## TiCr2Te2S4 (Cm, No. 8)
r²SCAN+rVV10 results
density of states within about 0.4 eV of the Fermi level: 0.384 states/eV per atom
spin polarisation near the Fermi level: 48.04 %
largest spin moment on one atom: 2.946 μB